An O atom (neighbours Ga at 2.01 Å (which has 4 O), Zn at 2.05 Å (4 O), Zn at 2.06 Å (4 O), In at 2.23 Å (6 O); 2.28 Å from the defect) at an O vacancy (charge +2; the missing O was bonded to 2 Ga and 2 Zn; nearest metals Ga at 1.7 Å, Zn at 2.1 Å, Ga at 2.5 Å, Zn at 2.7 Å and Ga at 3.1 Å) in InGaZnO4 in a low-density amorphous state at 4.75 g/cm³ was studied in r2SCAN (remark: not checked against measurements; a learned potential made the glass; includes a lasting rearrangement of the glass; without the cell's charged background, about 0.2 eV higher per unit of positive charge; with the core hole its sign may differ), where its O 1s BE shift (initial state only) vs. mean O BE of the defect-free film equals 0.81 eV and its ΔEB(O 1s, initial state) with respect to the same site in the defect-free cell equals 1.43 eV.
An O atom (bonded to 2 In and 1 Ga; to 3 In and 1 Ga without the defect; 2.07 Å from the defect) at an O vacancy (charge +2; the missing O was bonded to 3 In and 1 Ga; nearest metals In at 2.4 Å, In at 2.4 Å, In at 2.5 Å, Ga at 2.6 Å and Ga at 2.6 Å) in amorphous mixed oxide of indium, gallium and zinc in the atomic proportions 2:3:1 was studied in r2SCAN (remark: not checked against measurements; a learned potential made the glass; includes a lasting rearrangement of the glass; without the cell's charged background, about 0.2 eV higher per unit of positive charge; with the core hole its sign may differ), where its O 1s BE shift (initial state only) vs. mean O BE of the defect-free film equals 0.28 eV and its ΔEB(O 1s, initial state) with respect to the same site in the defect-free cell equals 0.35 eV.
Within r2SCAN, an O atom (bonded to 2 In and 2 Zn; 3.91 Å from the defect) at an O vacancy holding two H (charge +2; as one H on metal and a hydroxyl; the missing O was bonded to 4 In; nearest metals In at 2.1 Å, In at 2.3 Å, In at 2.3 Å, In at 2.7 Å and Zn at 3.7 Å) in amorphous In-Zn oxide (In:Zn = 2:1) (remark: not checked against measurements; a learned potential made the glass; without the cell's charged background, about 0.2 eV higher per unit of positive charge; with the core hole its sign may differ) is found to have an O 1s BE shift (initial state only) vs. mean O BE of the defect-free film of 0.52 eV and a ΔEB(O 1s, initial state) with respect to the same site in the defect-free cell of -0.04 eV.
Within r2SCAN, an O atom (bonded to 1 In and 2 Ga; 2.96 Å from the defect) at an O vacancy holding one H (charge +1; as H on metal; the missing O was bonded to 1 In and 2 Ga; nearest metals Ga at 1.8 Å, Ga at 2.0 Å, In at 2.6 Å, In at 3.3 Å and In at 3.3 Å) in indium gallium oxide (amorphous, 2 In per 1 Ga) (remark: not checked against measurements; a learned potential made the glass; without the cell's charged background, about 0.2 eV higher per unit of positive charge; with the core hole its sign may differ) is found to have an O 1s BE shift (initial state only) vs. mean O BE of the defect-free film of -0.24 eV and a ΔEB(O 1s, initial state) with respect to the same site in the defect-free cell of 0.11 eV.
An O atom (bonded to 1 In and 2 Ga; 2.53 Å from the defect) at an O vacancy (charge +2; the missing O was bonded to 1 In, 2 Ga and 1 Zn; nearest metals In at 2.0 Å, Ga at 2.3 Å, Zn at 2.4 Å, Ga at 2.4 Å and In at 2.7 Å) in amorphous mixed oxide of indium, gallium and zinc in the atomic proportions 1:3:2 was studied in r2SCAN (remark: not checked against measurements; a learned potential made the glass; includes a lasting rearrangement of the glass; without the cell's charged background, about 0.2 eV higher per unit of positive charge; with the core hole its sign may differ), where its O 1s BE shift (initial state only) vs. mean O BE of the defect-free film equals 0.19 eV and its ΔEB(O 1s, initial state) with respect to the same site in the defect-free cell equals 0.44 eV.
An O atom (bonded to 1 Ga and 2 Zn; 1.96 Å from the defect) at interstitial H (charge -1; as a hydroxyl; nearest metals Zn at 2.2 Å, Zn at 2.4 Å, Ga at 2.4 Å, Zn at 2.7 Å and Zn at 2.8 Å) in amorphous In-Ga-Zn oxide (In:Ga:Zn = 1:3:6) was studied in r2SCAN (remark: not checked against measurements; a learned potential made the glass; metals trap two of the electrons, and in HSE06 such forms are almost never as stable as charge +1; includes a lasting rearrangement of the glass; without the cell's charged background, about 0.2 eV higher per unit of positive charge; with the core hole its sign may differ), where its O 1s BE shift (initial state only) vs. mean O BE of the defect-free film equals -0.41 eV and its ΔEB(O 1s, initial state) with respect to the same site in the defect-free cell equals 0.14 eV.
An O atom (bonded to 3 In; 3.92 Å from the defect) at interstitial H (charge -1; as a hydroxyl; nearest metals Ga at 2.5 Å, In at 2.5 Å, In at 2.7 Å, In at 2.7 Å and In at 2.8 Å) in indium gallium oxide (amorphous, 1 In per 1 Ga) was studied in r2SCAN (remark: not checked against measurements; a learned potential made the glass; it may ionize in a larger cell; metals trap two of the electrons, and in HSE06 such forms are almost never as stable as charge +1; includes a lasting rearrangement of the glass; without the cell's charged background, about 0.2 eV higher per unit of positive charge; with the core hole its sign may differ), where its O 1s BE shift (initial state only) vs. mean O BE of the defect-free film equals 0.03 eV and its ΔEB(O 1s, initial state) with respect to the same site in the defect-free cell equals 0.30 eV.
Within r2SCAN, an O atom (bonded to 2 In and 2 Zn; to 2 In and 3 Zn without the defect; 2.59 Å from the defect) at an O vacancy (charge +2; the missing O was bonded to 1 In and 3 Zn; nearest metals Zn at 2.1 Å, Zn at 2.3 Å, In at 2.6 Å, Zn at 2.9 Å and Zn at 2.9 Å) in indium zinc oxide (amorphous, 1 In per 2 Zn) (remark: not checked against measurements; a learned potential made the glass; without the cell's charged background, about 0.2 eV higher per unit of positive charge; with the core hole its sign may differ) is found to have an O 1s BE shift (initial state only) vs. mean O BE of the defect-free film of 0.58 eV and a ΔEB(O 1s, initial state) with respect to the same site in the defect-free cell of 0.34 eV.